r2SCAN run on F₆FrOs in R3̄m, (101̄0)-plane biaxial strain: +2% finished: magnetic moment = 0.38 μ_B/atom
PBEsol run on As₃SSc₃Y in Amm2 finished: V/N = 20.1 Å^3/atom
HSE06+D3(BJ) run on SeV₂ in P4/nmm finished: electronic density of states near the Fermi level (within about 0.4 eV) = 0.481 states/eV per atom
r2SCAN run on rutile-type zirconium oxide in P4₂/mnm, at 2 GPa finished: unit-cell parameter a = 4.851 Å, lattice constant c = 3.254 Å, mass density = 5.343 g/cc, average nearest-neighbor distance ⟨dNN⟩ = 2.097 Å, shortest O–neighbor distance in the first coordination shell = 2.097 Å, longest O bond length in the first coordination shell = 2.104 Å; vs experiment: ZrO2 (monoclinic, P21/c) at ambient pressure: density = 5.7 g/cm³ (given as specific gravity)
PBEsol run on CsMgSb in P4/nmm (remark: doubtful) finished: ε(0) = 12.7
r2SCAN+rVV10 run on Sr2CrO2Cl2 in I4/mmm, on the lattice of Sr2CoO2Cl2 finished: max. atomic spin moment ms = 3.156 μB
HSE06 run on Co₂NiPt in P4/mmm finished: magnetic moment = 1.38 μ_B/atom
HSE06 run on CuLa₂LiO₂Se₂ in P4̄m2, keeping the LiLa₂CuO₂S₂ lattice finished: calculated smallest direct gap = 3.115 eV
MACE-MPA-0 (machine-learned potential) run on Fe₂HgMgN₂Ni₄ in I4/mmm finished: bulk elastic modulus = 141 GPa
PET-OMat-S (machine-learned potential) run on Ag₂SiTe₄Zn in I4̄2m finished: ΔHf = -0.17 eV atom⁻¹
LDA run on NVW in P3m1 finished: electronic density of states near the Fermi level (within about 0.2 eV) = 0.705 states/eV per atom, mean Fermi speed = 5.087 10⁵ m/s
PBEsol run on Y2Zr2ZnCd3 in I4mm finished: ΔHf = -0.22 eV atom⁻¹
HSE06 run on K3AgCl4 in Cmmm, on the lattice of K3NaCl4 finished: calculated E_gap = 4.57 eV
PBEsol run on HfZr3O2 in C2/m finished: polycrystalline longitudinal sound velocity = 5.966 km s⁻¹, transverse sound velocity vt of the polycrystalline aggregate = 3.461 km s⁻¹, Debye temperature from elastic wave velocities = 460.4 K
r2SCAN run on Gd₂Ni₂Sn in Immm finished: calculated E_gap = 0.00 eV
HSE06 run on GdNbO4 in P2/c finished: magnetic moment = 1.17 μ_B/atom
PET-OMAD-S (machine-learned potential) run on Au₂PtY in P4/mmm finished: polycrystalline shear modulus in the Voigt-Reuss-Hill approximation = 26.96 GPa, VRH-averaged elastic modulus E = 76.08 GPa, elastic stiffness constant C11 = 185.5 GPa, elastic stiffness constant C12 = 125.2 GPa, elastic stiffness constant C13 = 125.7 GPa, elastic stiffness constant C33 = 163.7 GPa
PET-OMat-S (machine-learned potential) run on NiPt₅ in Amm2 finished: V/N = 15.0 Å^3/atom
HISS run on Nb2TiSnS8 in P-1 finished: calculated E_gap = 0.00 eV
HSE06 run on In2Al2N3As in Pmm2, on the lattice of Ga2Al2N3As finished: electronic density of states near the Fermi level (within about 0.2 eV) = 0.062 states/eV per atom
GFN1-xTB (tight binding) run on Ga5AlP4As2 in P3m1, +1% uniaxial strain along [11-20] finished: strain energy per atom = 0.485 meV per atom, stress along the uniaxial loading direction (positive for tension) = 0.658 GPa
SevenNet-0 (machine-learned potential) run on GaMnSi in I4/mmm, (001)-plane biaxial strain: -2% (remark: doubtful: it relaxed to a cell whose proportions differ from the given one's by over 8%) finished: V/N = 13.4 Å^3/atom
BEEF-vdW run on LuGaTe3 in Cmc21 finished: hole effective mass (harmonic mean over directions) = 0.341 m_e
PBEsol run on ordered Ba₂Sb₀.₂₅P₀.₇₅ in Amm2 (remark: doubtful) finished: electronic density of states near the Fermi level (within about 0.4 eV) = 0.617 states/eV per atom